Within r2SCAN+rVV10, Cu(IO3)2·2H2O (P21/c) is found to have an effective electron mass at 7° to the a direction of 12 m0 and an electron effective mass along the b axis of 40 m0.
Within r2SCAN meta-GGA, Ba2Pt4Sb3Zn (No. 115) is found to have an optical reflectivity R at 450 nm of 38 %, an optical reflectivity R at 550 nm of 54 %, an optical reflectivity R at 633 nm of 54 % and an optical reflectivity R at 650 nm of 53 %.